DFT results

| Crystal | Symmetry | Theory | Result |
|---|---|---|---|
| SnCr$_{2}$K$_{2}$S$_{6}$ | C2/m | r²SCAN shifted to the HSE06 gap | refractive index along c* at a wavelength of 589 nm 2.37; n (E ∥ b, λ = 589 nm) 2.80; a-axis refractive index at 589 nm 2.80 |
| Hf3NiBe2Al3 | P-62m | r²SCAN | bulk resistivity times mean free path along the axis where the product is largest 22.9 ×10⁻¹⁶ Ω m² |
| CsTlGa2Cl8 | R-3 | r²SCAN+rVV10 | minimum Ga–Cl interatomic distance 2.18 Å; minimum Tl–Cl interatomic distance 3.21 Å; minimum Cs–Cl interatomic distance 3.54 Å |
| Ir$_{4}$RhCo | Cmc2$_{1}$ | r²SCAN | magnetization M 0.00 Bohr magnetons per atom |
| Pd$_{2}$Ni$_{2}$TiHf$_{2}$P$_{4}$ | Pm | r²SCAN | average net Bader charge per Hf atom 1.77 e; average net Bader charge per Ti atom 1.51 e; average net Bader charge per Ni atom -0.12 e; average net Bader charge per Pd atom -0.41 e; average net Bader charge per P atom -0.99 e |
| Rh$_{4}$Mn$_{3}$Sc | Im$\bar{3}$m | r²SCAN | Sc 3d electron count per atom (filled states) 1.9; normalized first moment of the occupied Sc 3d projected density of states about E$_{F}$ -2.71 eV; Mn 3d electron count per atom (filled states) 5.5; normalized first moment of the occupied Mn 3d projected density of states about E$_{F}$ -2.62 eV; Rh 4d electron count per atom (filled states) 8.5; normalized first moment of the occupied Rh 4d projected density of states about E$_{F}$ -2.43 eV |
| NiPrP | P6$_{3}$/mmc | r²SCAN | 11 component of the elastic stiffness tensor in Voigt notation 205 GPa; 12 component of the elastic stiffness tensor in Voigt notation 87.1 GPa; 13 component of the elastic stiffness tensor in Voigt notation 87.3 GPa; 33 component of the elastic stiffness tensor in Voigt notation 151 GPa; 44 component of the elastic stiffness tensor in Voigt notation 62.5 GPa |
| Ca$_{8}$AsP$_{5}$ | I$\bar{4}$ | r²SCAN | interband ε$_{2}$ averaged over 800–2500 nm 8.9 |
| Ni$_{2}$La$_{8}$C | C2/m | r²SCAN | C 2p electron count per atom (filled states) 3.1; normalized first moment of the occupied C 2p projected density of states about E$_{F}$ -1.91 eV |
| Ga$_{5}$IrCo$_{4}$ | P4/mmm | r²SCAN | modulus of the Co atomic spin moment with SO coupling 0.75 μ_B |
| Zn$_{4}$Ni$_{3}$Mn | Immm | r²SCAN | optical dielectric constant (real part, 633 nm) -10; imaginary permittivity ε″ at 633 nm 19 |
| Sn$_{2}$Al$_{2}$Ba$_{3}$ | Immm | r²SCAN | ε$_{2}$^inter(3 eV) 12; ε$_{2}$^inter(5 eV) 5.1 |
| L12 Al$_{3}$U | - | r²SCAN | unscreened Drude plasma energy 4.92 eV; lowest plasmon excitation energy 15.42 eV; plasmonic FOM (−Re ε/Im ε) at 633 nm 0.06; solar absorptivity of the opaque material 41 %; visible light transmittance of a 10 nm film 23 %; interband ε$_{2}$ averaged over 800–2500 nm 31 |
| CsNa2CeI6 | R3 | r²SCAN+U | electric field gradient V$_{zz}$ at Cs 3.56 ×10²¹ V/m²; electric field gradient asymmetry η at the cesium nucleus 0.00; abs(C$_{Q}$) for Cs 0.295 MHz; max. NQR freq. (Cs) 0.063 MHz |
| CsRbWS4 | P21/m | r²SCAN+rVV10 | atomic volume 31.5 Å^3/atom |
| Ca4Pd3 | R-3m | r²SCAN | ε$_{2}$^inter(0.5 eV) 32; ε$_{2}$^inter(0.75 eV) 44; ε$_{2}$^inter(1 eV) 53; ε$_{2}$^inter(1.25 eV) 31; ε$_{2}$^inter(1.5 eV) 21; ε$_{2}$^inter(2 eV) 10 |